DFT results

formula & symmetry & method & ρ$_{calc}$ [g/cm3] & mean NN distance [Å] & lattice constant a [Å] & unit-cell edge length b [Å] & unit cell dimension c [Å] & d$_{avg}$ (Se site to first-shell neighbours) [Å] \\
\hline
RbNbSe$_3$ & Cmc2$_1$ & DFT (PBEsol) & 5.024 & 2.673 & 7.341 & 12.43 & 6.019 & 2.561 \\